We ran r2SCAN+rVV10 on Na1 Nd3 Te4 (P6<sub>3</sub>/mmc) and found that its mean atomic volume is 32.6 Å³ per atom.

When Co1 Fe2 Mn6(001) surface (Amm2) is calculated with r2SCAN, the surface energy per unit area is 1.98 J m-2.

When Ir1 Na1 O4 Y1 (Amm2) is calculated with Meep, on r2SCAN, the wire grid polarizer contrast ratio at 365 nm is 4.4 dB and the 365 nm transmittance as a wire-grid polarizer is 86 %.

We ran r2SCAN on TlV5Se8 (Cm) and found that its formation enthalpy is -0.95 eV per atom.

When tetragonal HfO<sub>2</sub>(103) surface is calculated with r2SCAN, the surface energy per unit area is 1.35 J m-2.

We ran vdW-DF3-opt2 on Si1 Te4 Zn2 (I-4) and found that its mean atomic volume is 29.2 Å³ per atom.

When Ba3 Ga1 N3(0001) surface (P6<sub>3</sub>/m) is calculated with r2SCAN, the surface energy per unit area is 0.43 J m-2.

We ran a fit to the RPA's screening (on r2SCAN's bands) on Mg3HgSe4 (P-43m) and found that its inverse range of the dielectric screening is 1.14 Å⁻¹.

When ordered Mg<sub>0.8</sub>Zn<sub>0.2</sub>Se (R3m) is calculated with HSEsol, the electronic contribution to the dielectric constant is 4.63, the min. optical phonon freq. (Γ point) is 33 cm^-1 and the maximum zone-center phonon frequency with LO-TO splitting is 348 cm^-1.

We ran Boltzmann equation in r2SCAN, with Ti's mass set to 300 on TiNb3O6 (R-3) (temperature: 300, mass of: Ti, mass: 300.0) and found that its off-diagonal share of the phonon thermal conductivity at 300 K from r2SCAN Boltzmann transport with one atomic species assigned a different mass is 2.74 %, its four-phonon contribution to the total scattering rate of heat-carrying phonons at 300 K with one element's mass modified (BTE, r2SCAN) is 3.4 %, its mean free path above which phonons carry half of the heat at 300 K (Boltzmann transport equation, r²SCAN, altered mass for one element) is 201.3 nm, its κ<sub>ph</sub>,a (300 K, r2SCAN BTE, modified mass for one atomic species) is 8.52 W/(m K), its phonon thermal conductivity along the b axis at T = 300 K from r²SCAN Boltzmann transport calculations with the mass of one atomic species modified is 8.52 W/(m K) and its lattice thermal conductivity along the c axis at 300 K (BTE, r2SCAN, one element's mass modified) is 9.79 W/(m K).

When As1 Ge1 P1 Zn1 (Cc) (temperature: 300) is calculated with Boltzmann equation in r2SCAN, the κ<sub>l</sub>,avg (300 K, phonon BTE, r2SCAN) is 22.50 W/(m K), the lowest directional κ<sub>L</sub> at 300 K (r2SCAN, phonon BTE) is 21.27 W/(m K), the max/min LTC anisotropy at 300 K (DFT-r2SCAN + BTE) is 1.13, the r2SCAN BTE mode-averaged phonon linewidth normalized by frequency at 300 K is 0.71 % and the coherence fraction κ<sub>C</sub>/(κ<sub>P</sub> + κ<sub>C</sub>) at 300 K from r2SCAN BTE calculations is 0.36 %.

When L12 Ni<sub>3</sub>Ge is calculated with r2SCAN+rVV10, the bulk modulus B<sub>0</sub> is 223 GPa.